Simulation summary

Compound, Symmetry, Method, Li NQCC (absolute value) [MHz], Highest-frequency Li NQR line [MHz], EFG tensor eigenvalue Vzz for Sn [×10²¹ V/m²], Asymmetry parameter of the electric field gradient at Sn
KLi₂SnF₈, "P1̄, triclinic", r²SCAN, 0.151, 0.076, -3.27, 0.59